DFT results

Al1 Ru1 (No. 221), Fe substituting for Al at the (110) antiphase boundary, with a shift of 1/2[1-11], after sliding sideways from the ideal structure; DFT-r2SCAN (remark: not checked against measurements); segregation energy at the site closest to the fault plane (negative = bound): 0.014 eV
monoclinic HfO2, nearest-neighbor H_i–O_i pair, charge 0, spin 1/2, about C1 symmetry, nucleus: Hf with 7 O at 2.04 to 2.24 Å, 4.32 Å from the atom with the most spin; PBEsol on HSE06 geometries (remark: this charge is never the stable one; the isotropic part lacks core polarization); ¹⁷⁷Hf Fermi contact hyperfine interaction: 8.14 MHz; axial part (A∥ − A_iso)/2 of the ¹⁷⁷Hf hyperfine tensor: 1.54 MHz
gas-phase reaction Zr(OMe)3(OEt) → Zr(OH)(OMe)3 + C2H4; CCSD(T)//PBE0-D3(BJ) (remark: not checked against measurements); ΔH‡_298K for a single step: 279.1 kJ/mol
a-Si3N4 with 4.3 NH2/nm² and 4.3 NH/nm², reaction N-H* + CoCp(CO)2 → N-Co(CO)2* + CpH (CoCp(CO)2 = dicarbonyl(cyclopentadienyl)cobalt), 1.16 nm² cell, gas at 10 Pa; transition-state theory on ωB97M-V//r²SCAN+rVV10 (remark: r2SCAN+rVV10 missed its lab check on sticking probabilities; its edge-sharing tetrahedra may be unusually reactive; one patch of a glass that a learned potential made; the slab has a lower form; with estimated vibrations); log₁₀ of the net reaction rate per surface site (s⁻¹) at 150 °C, side reactions ignored: -17.5; log₁₀ of the net reaction rate per surface site (s⁻¹) at 250 °C, side reactions ignored: -14.6; log₁₀ of the net reaction rate per surface site (s⁻¹) at 350 °C, side reactions ignored: -12.7; log₁₀ of the net reaction rate per surface site (s⁻¹) at 450 °C, side reactions ignored: -11.2
low-density a-InGaZnO4 (ρ = 4.75 g/cm³), O atom (bonded to 3 Ga at 1.83 to 1.93 Å), defect-free, quenched sample 3; r²SCAN with semicore states (remark: such values missed their lab check; a learned potential made the glass); C_Q(¹⁷O): 4.86 MHz
the reaction Ru(PhEt)(chd)* + O* → Ru(chd)* + cyclo[C(CH2CH3)CH(O)CHCHCHCH]* on Ru(10-15), PhEt: ethylbenzene, chd: 1,3-cyclohexadiene; RPBE//rev-vdW-DF2 (remark: this method puts whole depositions too far uphill; a bond is so stretched that an adsorbate may be little more than its pieces); surface reaction energy ΔE, each adsorbate in its own cell: 1.03 eV
wurtzite-structure AlN with an overall cation-site La fraction of 16.7% and the dopants placed only in every other basal plane, stress-free, Al40La8N48 cell; DFT (LDA) (remark: not checked against measurements); a-axis lattice parameter: 3.221 angstrom; c lattice parameter: 5.182 angstrom
the gas-phase reaction AlMe2Cl(NHMe2) → AlMe2Cl + HNMe2; a collision-limit estimate on CCSD(T)//PBE0-D3(BJ) (remark: not checked against measurements); upper-limit estimate of log10(k_∞ / s⁻¹) at T = 200 °C: 3.7; upper-limit estimate of log10(k_∞ / s⁻¹) at T = 300 °C: 6.3; upper-limit estimate of log10(k_∞ / s⁻¹) at T = 400 °C: 8.1